First-principles data

We ran r2SCAN+rVV10 on trigonal Ag2GaInO4 (P-3m1, no. 164) and found that its formation energy per atom is -1.32 eV atom⁻¹.